r2SCAN meta-GGA predicts that Co3Pd5 in P4/mmm has an imaginary part of the interband dielectric function at 3 eV of 12 and an imaginary part of the interband dielectric function at 5 eV of 5.1.

r2SCAN meta-GGA predicts that Au2GaBi2 in C2/m has an imaginary part of the interband dielectric function at 0.5 eV of 115, an imaginary part of the interband dielectric function at 0.75 eV of 73, an imaginary part of the interband dielectric function at 1 eV of 64, an imaginary part of the interband dielectric function at 1.25 eV of 51, an imaginary part of the interband dielectric function at 1.5 eV of 41 and an imaginary part of the interband dielectric function at 2 eV of 27.

r2SCAN meta-GGA gives La2PdAl3 in P63/mmc an imaginary part of the interband dielectric function at 3 eV of 12 and an imaginary part of the interband dielectric function at 5 eV of 8.4.

r2SCAN meta-GGA predicts that Nb2RhPd in P4/mmm has an imaginary part of the interband dielectric function at 3 eV of 18 and an imaginary part of the interband dielectric function at 5 eV of 12.

r2SCAN meta-GGA predicts that CrCo2GaC in P4/mmm has an imaginary part of the interband dielectric function at 0.5 eV of 22, an imaginary part of the interband dielectric function at 0.75 eV of 26, an imaginary part of the interband dielectric function at 1 eV of 18, an imaginary part of the interband dielectric function at 1.25 eV of 20, an imaginary part of the interband dielectric function at 1.5 eV of 20 and an imaginary part of the interband dielectric function at 2 eV of 19.

r2SCAN meta-GGA predicts that Y2Ru2CP2 in C2/m has an imaginary part of the interband dielectric function at 3 eV of 12 and an imaginary part of the interband dielectric function at 5 eV of 9.1.

r2SCAN meta-GGA predicts that FeNiAl2 in Fm-3m has an imaginary part of the interband dielectric function at 3 eV of 8.3 and an imaginary part of the interband dielectric function at 5 eV of 9.6.

r2SCAN+rVV10 gives Y3As2Te in P-3m1 an imaginary part of the interband dielectric function at 3 eV of 8.8 and an imaginary part of the interband dielectric function at 5 eV of 9.3.

r2SCAN meta-GGA gives RhZn3 in P63/mmc an imaginary part of the interband dielectric function at 0.5 eV of 52, an imaginary part of the interband dielectric function at 0.75 eV of 19, an imaginary part of the interband dielectric function at 1 eV of 12, an imaginary part of the interband dielectric function at 1.25 eV of 24, an imaginary part of the interband dielectric function at 1.5 eV of 16 and an imaginary part of the interband dielectric function at 2 eV of 13.

r2SCAN meta-GGA gives lanthanum aluminum germanide (LaAlGe) in I41md an imaginary part of the interband dielectric function at 3 eV of 16 and an imaginary part of the interband dielectric function at 5 eV of 10.

r2SCAN+rVV10 predicts that Ag2Au3S3 in C2 has an imaginary part of the interband dielectric function at 0.5 eV of 11, an imaginary part of the interband dielectric function at 0.75 eV of 3.7, an imaginary part of the interband dielectric function at 1 eV of 4.2, an imaginary part of the interband dielectric function at 1.25 eV of 4.5, an imaginary part of the interband dielectric function at 1.5 eV of 3.8 and an imaginary part of the interband dielectric function at 2 eV of 3.2.

r2SCAN+rVV10 gives AgBi2Se4 in C2/m an imaginary part of the interband dielectric function at 0.5 eV of 21, an imaginary part of the interband dielectric function at 0.75 eV of 11, an imaginary part of the interband dielectric function at 1 eV of 7.3, an imaginary part of the interband dielectric function at 1.25 eV of 5.4, an imaginary part of the interband dielectric function at 1.5 eV of 6.6 and an imaginary part of the interband dielectric function at 2 eV of 6.5.

r2SCAN meta-GGA predicts that MgAg6Zn6 in Immm has an imaginary part of the interband dielectric function at 3 eV of 7.4 and an imaginary part of the interband dielectric function at 5 eV of 3.1.

r2SCAN meta-GGA predicts that Ca2ZnGe3 in P63/mmc has an imaginary part of the interband dielectric function at 3 eV of 21 and an imaginary part of the interband dielectric function at 5 eV of 5.7.

r2SCAN meta-GGA predicts that Th2ScB6C3 in P6/mmm has an imaginary part of the interband dielectric function at 3 eV of 10 and an imaginary part of the interband dielectric function at 5 eV of 8.3.

r2SCAN meta-GGA gives Zr3In in I4/mmm an imaginary part of the interband dielectric function at 3 eV of 17 and an imaginary part of the interband dielectric function at 5 eV of 7.7.

r2SCAN meta-GGA predicts that Mg2In8Al in P4/mmm has an imaginary part of the interband dielectric function at 0.5 eV of 158, an imaginary part of the interband dielectric function at 0.75 eV of 116, an imaginary part of the interband dielectric function at 1 eV of 69, an imaginary part of the interband dielectric function at 1.25 eV of 54, an imaginary part of the interband dielectric function at 1.5 eV of 38 and an imaginary part of the interband dielectric function at 2 eV of 18.

r2SCAN meta-GGA gives Zr4NbC5 in I4/mmm an imaginary part of the interband dielectric function at 0.5 eV of 11, an imaginary part of the interband dielectric function at 0.75 eV of 12, an imaginary part of the interband dielectric function at 1 eV of 12, an imaginary part of the interband dielectric function at 1.25 eV of 12, an imaginary part of the interband dielectric function at 1.5 eV of 14 and an imaginary part of the interband dielectric function at 2 eV of 15.

r2SCAN meta-GGA gives MgAu6 in P4/mmm an imaginary part of the interband dielectric function at 3 eV of 8.0 and an imaginary part of the interband dielectric function at 5 eV of 4.8.

r2SCAN meta-GGA gives VMoIr6 in P-6m2 an imaginary part of the interband dielectric function at 0.5 eV of 46, an imaginary part of the interband dielectric function at 0.75 eV of 48, an imaginary part of the interband dielectric function at 1 eV of 42, an imaginary part of the interband dielectric function at 1.25 eV of 40, an imaginary part of the interband dielectric function at 1.5 eV of 44 and an imaginary part of the interband dielectric function at 2 eV of 43.

r2SCAN meta-GGA gives YSc2Ru in P4/mmm an imaginary part of the interband dielectric function at 3 eV of 9.9 and an imaginary part of the interband dielectric function at 5 eV of 6.8.

r2SCAN meta-GGA gives Au5Ga2Ge2 in C2/m an imaginary part of the interband dielectric function at 0.5 eV of 93, an imaginary part of the interband dielectric function at 0.75 eV of 70, an imaginary part of the interband dielectric function at 1 eV of 58, an imaginary part of the interband dielectric function at 1.25 eV of 46, an imaginary part of the interband dielectric function at 1.5 eV of 35 and an imaginary part of the interband dielectric function at 2 eV of 20.

r2SCAN meta-GGA predicts that La3Ga2Ge3 in Cmcm has an imaginary part of the interband dielectric function at 3 eV of 15 and an imaginary part of the interband dielectric function at 5 eV of 9.5.

r2SCAN+rVV10 gives NaCuTeSe3 in P21/m an imaginary part of the interband dielectric function at 0.5 eV of 1.8, an imaginary part of the interband dielectric function at 0.75 eV of 6.0, an imaginary part of the interband dielectric function at 1 eV of 5.4, an imaginary part of the interband dielectric function at 1.25 eV of 7.6, an imaginary part of the interband dielectric function at 1.5 eV of 9.9 and an imaginary part of the interband dielectric function at 2 eV of 17.